First-principles data

HLE17 gives CsKSeS (P3m1) an electron effective mass of 0.59 electron masses. HSEsol predicts that diindium selenide (C2/m) (remark: doubtful: this method may have relaxed the cell to another structure than the given one) has a volume of 27 Å³ per atom. PBEsol predicts that Ag2Fe2TeS3 (C2) (remark: not the ground state; doubtful) has a density of states within about 0.2 eV of the Fermi level of 0.694 states/eV per atom. optPBE-vdW gives TiNb2Al9 (Fmmm) (P = 5 GPa) a density of states within about 0.4 eV of the Fermi level of 0.283 states/eV per atom.